P-3m1 PdTe2(0001) on I-4 Ni3P(110) / r2SCAN+rVV10 / work of separation 1.42 J/m² / shortest distance across 2.46 Å / contact potential -0.00575 eV
MgGeO3(110) (C2/c) covered by LaAsTe(001) (Pnma) / r2SCAN+rVV10 with HSE06 band edges / valence offset (film less substrate) 4.19 eV / conduction offset (film less substrate) 0.0643 eV
AlGaN2(100) (Pmc2_1) [wurtzite (11-20)] covered by La2O3(01-11) (P-3m1) / r2SCAN+rVV10 with HSE06 band edges / valence offset (film less substrate) -1.06 eV / conduction offset (film less substrate) -0.170 eV
CsPbCl3(100) (Pm-3m) covered by IrP3(100) (Im-3) / r2SCAN+rVV10 with HSE06 band edges / valence offset (film less substrate) 0.132 eV / conduction offset (film less substrate) -0.725 eV
Cd on CdSe(0001) / r2SCAN / interface energy 0.325 J/m²
AlN(10-10) (P6_3mc) with a PbSe(100) (Fm-3m) overlayer / r2SCAN+rVV10 / work of separation 0.891 J/m² / shortest distance across 2.43 Å / interface dipole -0.199 eV
Ho2O2Se(01-11) (P-3m1) with a Mg2SiO4(100) (Pnma) overlayer / r2SCAN+rVV10 / work of separation 0.937 J/m² / shortest distance across 1.94 Å / interface dipole -0.423 eV
Fm-3m MnS(100) on I-42d AgInSe2(110) / r2SCAN+rVV10 / work of separation 0.358 J/m² / shortest distance across 2.64 Å / interface dipole -0.583 eV
Cu2GaAlS4 [I-4, #82] / r2SCAN / net magnetic moment 0.0 μB/atom
ZrO2(001) (P4_2/nmc) covered by Pt(100) (Fm-3m), lattice match 2 / r2SCAN+rVV10 with HSE06 band edges (remark: this method failed a lab check: a barrier's change between two metals on one substrate) / electron barrier 2.03 eV / hole barrier 3.66 eV
As2Te3(100) (C2/m) covered by Ti2AlC(0001) (P6_3/mmc) / r2SCAN+rVV10 with HSE06 band edges (remark: this method failed a lab check: a barrier's change between two metals on one substrate) / electron barrier 0.564 eV / hole barrier 0.101 eV
BaSnO3(110) (Pm-3m) with a TiO2(110) (P4_2/mnm) overlayer, lattice match 2 / r2SCAN+rVV10 / work of separation 1.05 J/m² / shortest distance across 1.80 Å / interface dipole 1.40 eV
NaErS2(10-14) (R-3m) covered by LuS(100) (Fm-3m) / r2SCAN+rVV10 with HSE06 band edges (remark: this method failed a lab check: a barrier's change between two metals on one substrate; 4f levels left out) / electron barrier 0.209 eV / hole barrier 2.93 eV
β-Ga2O3/β-(Al0.625Ga0.375)2O3 heterostructure on a (001) β-AlIn0.25Ga0.75O3 substrate / a dielectric-dependent hybrid with spin–orbit coupling / electron barrier from the first layer into the second 1.11 eV / theoretical first layer's gap 5.10 eV / theoretical second layer's gap 6.40 eV
LiI(110) (Fm-3m) covered by Mg2V2O7(001) (P-1) / r2SCAN+rVV10 with HSE06 band edges / valence offset (film less substrate) -2.87 eV / conduction offset (film less substrate) -3.61 eV
YSF(10-10) (P6_3/mmc) covered by TmAu(100) (Pm-3m) / r2SCAN+rVV10 with HSE06 band edges (remark: this method failed a lab check: a barrier's change between two metals on one substrate; 4f levels left out) / electron barrier 0.0236 eV / hole barrier 3.51 eV
BaWO4(001) (I4_1/a) with a Na(100) (Im-3m) overlayer / r2SCAN+rVV10 / shortest distance across 2.32 Å / interface dipole 0.418 eV
ZrFe6Ga6 [Immm, #71] / r2SCAN / bulk modulus 137 GPa
film of Sb(0001) on La2SiO5(−101) / r2SCAN+rVV10 / spacing 2.49 Å
a-Ca0.6Ta0.4O1.6 on top of GaN / dielectric-dependent PBE0 (remark: a learned potential made the glass) / theoretical insulator gap 6.44 eV
AuSn4(010) (Ccce) with a ScB2(10-11) (P6/mmm) overlayer / r2SCAN+rVV10 / work of separation 1.75 J/m² / shortest distance across 2.34 Å / contact potential -0.575 eV
1L-WSSe (S side down) in contact with Ru(0001) / r2SCAN+rVV10 / unrelaxed work of separation 1.39 J/m² / spacing 2.30 Å / work function of the contact 5.16 eV / change of vacuum level on adding the sheet -1.16 eV
CoPt gate electrode on a-HfSiO4 / r2SCAN (remark: a learned potential made the glass; this method failed a lab check: effective work function on HfO₂) / effective work function 4.90 eV
TiW on amorphous Al2O3 / r2SCAN with HSE06 band edges (remark: a learned potential made the glass; doubtful) / hole barrier 4.65 eV